DFT results

According to r2SCAN with spin–orbit coupling, Y2I3 (C2/m) has a valence-band spin-splitting energy of 0.00 meV, a VB spin-splitting coefficient α of 0.00 eV Å, a conduction-band spin splitting Δ_c of 0.00 meV and a conduction-band spin-splitting coefficient α of 0.00 eV Å.